NiCu2SiO4 [P2/m], ε_[001] = +1.6%, uniaxial by GGA-PBEsol => volume 9.9 Å3/atom
MnGe2SeTe2 [P3m1] by rVV10 (remark: not the ground state) => elastic stiffness constant C11 71.98 GPa, elastic stiffness constant C12 29.78 GPa, elastic stiffness constant C13 17.98 GPa, elastic stiffness constant C33 41.08 GPa, elastic stiffness constant C44 0.65 GPa, maximum site-projected spin moment 4.337 μB
AuAg2Pd6Lu3 [C2/m] by r²SCAN => ρ 12.68 g/cm3, mean NN distance 2.854 Å, lattice constant a 9.824 Å, length of lattice vector b 5.925 Å, c 7.106 Å, angle β between the conventional lattice vectors a and c 93.60 degrees
P2S3 [Pmn2_1] by r2SCAN+D3(BJ) (remark: without LO-TO splitting) => highest phonon wavenumber at q = 0 (without LO–TO splitting) 513 cm⁻¹
HfSiO4 [I41/amd], +1.5% uniaxial strain along [001], other dimensions held by B3PW91 => computed minimum direct energy gap 7.788 eV, E_strain 3.419 meV per atom, uniaxial stress (+ tensile, − compressive) 7.173 GPa
Sc7ZrAs4 [I-42m] by r²SCAN => computed VBM–CBM gap 0.00 eV
BeCs4As2 [R-3m] by r2SCAN+D3(BJ)-ATM => harmonic average of the effective mass of holes over crystal directions 1.258 m₀
4H-Ag, ε_[11-20] = +2.4%, uniaxial by TM => N(E) within ~0.2 eV of E_F 0.277 states/eV per atom, average v_F 13.33 10⁵ m/s, E_strain 3.309 meV per atom, uniaxial stress (+ tensile, − compressive) 2.384 GPa
Cu2Hf [P6/mmm], (0001) in-plane biaxial strain of +1.5% by HSEsol => lowest zone-centre optic mode frequency (negative when imaginary) 113.1 cm⁻¹
MoMgS4 [P2/c] by TM => formation energy from the elements -0.66 eV/atom
NaRa2O6Br [Fm-3m] by r²SCAN (remark: without LO-TO splitting) => highest phonon wavenumber at q = 0 (without LO–TO splitting) 625 cm⁻¹
MnAgCuSbS4 [I-4] by GGA-PBEsol => N(E) within ~0.4 eV of E_F 0.315 states/eV per atom, spin polarisation in the vicinity of the Fermi level 61.44 %, maximum phonon frequency at Γ (simulation cell) 323.6 cm⁻¹, maximum site-projected spin moment 3.538 μB
TaZr3Ga2 [Fmm2] by HSE (remark: doubtful: the average over energy may be far from the value at the Fermi level itself, and can even change the other way) => N(E) within ~0.2 eV of E_F 0.590 states/eV per atom
Ga3Cu2Sr [P6/mmm] by PET-OMat-S (machine-learned potential) => formation energy from the elements -0.27 eV/atom
InPt2Zn [Cmcm] by GGA-PBEsol => volume 15.7 Å3/atom
Ir6WTa [P-6m2] by r²SCAN => N(E) within ~0.2 eV of E_F 0.409 states/eV per atom
Al6As5Sb [C222] by GGA-PBEsol => electron effective mass m* 0.20 m₀
LaBiInS4Cl [Cm] by GGA-PBEsol => electron effective mass m* 0.45 m₀
MgRb2SiSe4 [I-42m] by HSE06+BSE => index of refraction at 589 nm (excitons included) 2.380
Zn4Mg4Se3S5 [P1] by GGA-PBEsol => computed VBM–CBM gap 2.42 eV
ZnCdGa4O8 [C2/m] by PBEsol+D3(BJ) (remark: doubtful: it includes the strain energy of another functional's geometry) => enthalpy of mixing ΔH_mix from the Imma end members ZnGa2O4 and CdGa2O4 11.66 meV per atom
Mg2TeS [Cm] by revTPSS => volume 27.9 Å3/atom
AgNO3 [R-3c], +1.5% [0001]/[11-20] shear strain by r²SCAN (remark: without LO-TO splitting) => highest phonon wavenumber at q = 0 (without LO–TO splitting) 1330 cm⁻¹
orthorhombic TaLaO4, +3% biaxial strain parallel to (100), zero out-of-plane strain by DD-RSH-CAM => computed VBM–CBM gap 6.23 eV
Tl7InS4 [P3m1] by SCAN+rVV10 => volume 29.3 Å3/atom
Sn4BN3 [Pm-3m] by mBEEF => N(E) within ~0.2 eV of E_F 0.192 states/eV per atom
SbSe2S3F [P1], with the lattice vectors of AsSe2S3F by evGW0@r2SCAN => computed minimum direct energy gap 1.974 eV
InAsS [P21/m], +0.8% uniaxial strain along [100] by BEEF-vdW => volume 24.6 Å3/atom
In4CuSb [C2/m] by HSE => N(E) within ~0.2 eV of E_F 0.355 states/eV per atom
TiSc2S4 [Cmmm] by r2SCAN-L => volume 19.0 Å3/atom
Al2Cu4HfSr [P-6m2] by HSE => N(E) within ~0.2 eV of E_F 0.353 states/eV per atom
CaSrO2 [R-3m], (11-20) in-plane biaxial strain of -4.5% by r²SCAN (remark: without LO-TO splitting) => highest phonon wavenumber at q = 0 (without LO–TO splitting) 493 cm⁻¹